DFT results

crystal & space group & case & theory & remark & cleavage energy E$_{cl}$ [J m⁻²] \\
\hline
InSbSe3 & R3m & sheet, 1 layer & rVV10 & - & 0.40 \\
ordered GeS$_{0.5}$Se$_{0.5}$ & #26 & 2D sheet, 2-layer-thick film & DFT-r2SCAN & doubtful: it includes the strain energy of another functional's geometry & 0.24 \\